At the DFT (r2SCAN) level, parkerite-type Rh₃Bi₂S₂ shows a magnetization M of 0.0 Bohr magnetons per atom. At the DFT (r2SCAN) level, Bi1 In1 Mo1 O6 in No. 29 shows a magnetization M of 0.0 Bohr magnetons per atom. According to DFT (r2SCAN), Ba2Bi in R-3m has a magnetization M of 0.3 Bohr magnetons per atom. At the r2SCAN+rVV10 level, Na6Ba2CdO6 in P-31m shows a magnetization M of 0.0 Bohr magnetons per atom. According to DFT (r2SCAN), F3 Na1 Sn1 in No. 186 has a magnetization M of 0.0 Bohr magnetons per atom. According to r2SCAN+rVV10, Br6 Hg1 Tl4 in No. 229 has a magnetization M of 0.0 Bohr magnetons per atom. According to DFT (r2SCAN), Ca3 O12 Ti3 Y2 in No. 230 has a magnetization M of 0.0 Bohr magnetons per atom. According to DFT (r2SCAN), Ca1 Sb1 Sr1 in No. 139 has a magnetization M of 0.0 Bohr magnetons per atom. According to hybrid DFT (HSE06), alpha-MnS has a magnetization M of 0.0 Bohr magnetons per atom. At the r2SCAN+rVV10 level, Cs2AgCl4 in I4/mmm shows a magnetization M of 0.0 Bohr magnetons per atom. At the DFT-PBEsol level, AcCuBi2 in P4/nmm shows a magnetization M of 0.0 Bohr magnetons per atom. At the r2SCAN+rVV10 level, Li2SO4·H2O in P21 shows a magnetization M of 0.0 Bohr magnetons per atom. At the DFT (r2SCAN) level, H2 Pd2 Pt1 in No. 36 shows a magnetization M of 0.0 Bohr magnetons per atom. According to rev-vdW-DF2, As1 Br1 Hf2 Te4 in No. 6 has a magnetization M of 0.0 Bohr magnetons per atom. According to DFT (r2SCAN), Pt3Si5P in Imm2 has a magnetization M of 0.0 Bohr magnetons per atom. According to HSE06+D3, K1 Lu1 Mg1 S3 in No. 63 has a magnetization M of 0.0 Bohr magnetons per atom. At the r2SCAN+rVV10 level, Cu2 Se4 Si1 Zn1 in No. 7 shows a magnetization M of 0.0 Bohr magnetons per atom. According to DFT (r2SCAN), K1 Sb3 Te2 in No. 164 has a magnetization M of 0.0 Bohr magnetons per atom. At the r2SCAN+rVV10 level, I2 K1 Tl1 in No. 123 shows a magnetization M of 0.0 Bohr magnetons per atom. According to r2SCAN+rVV10, Cs1 Li1 N6 in No. 63 has a magnetization M of 0.0 Bohr magnetons per atom. At the r2SCAN+D4 level, Ge1 Pt1 Te1 in No. 198 shows a magnetization M of 0.0 Bohr magnetons per atom. At the r2SCAN+rVV10 level, As1 Ba2 C6 in No. 166 shows a magnetization M of 0.0 Bohr magnetons per atom. At the DFT (LDA) level, Cu1 Li1 P2 Th1 in No. 62 shows a magnetization M of 0.0 Bohr magnetons per atom. At the r2SCAN+D4 level, As2 Si3 Zn1 in No. 119 shows a magnetization M of 0.0 Bohr magnetons per atom.